First-principles data

Formula; Space group; System; Theory; Electronic density of states near the Fermi level (within about 0.4 eV) [states/eV per atom]
Mg₂ZrPt₃; #164; point defect In_Mg (site 3 of 3), substitution level 1/12; HSE06; 0.387